In experiments on bulk Sb2Se3 (Pnma), the smallest direct gap is 1.22 eV. Calculations on an ultrathin sheet of rhombohedral antimony selenide (1-layer) with r2SCAN+D4 yield a computed min. direct gap of 1.042 eV.
With PBE+D3(BJ), we obtain for an ultrathin sheet of α-arsenic telluride (1-layer) an ionization potential of 4.68 eV.
With rVV10, we obtain for ordered Sn<sub>0.5</sub>Ge<sub>0.5</sub> in Pmma, #51 (remark: doubtful) a mean density of states in a window of roughly ±0.2 eV centred on E<sub>F</sub> of 0.146 states/eV per atom.
With PBE, we obtain for the neutral Sn vacancy (next to 1 Si and 3 Sn) in ordered Si<sub>0.5</sub>Sn<sub>0.5</sub> in R3m, #160 (32-site supercell) a mean density of states in a window of roughly ±0.4 eV centred on E<sub>F</sub> of 0.257 states/eV per atom.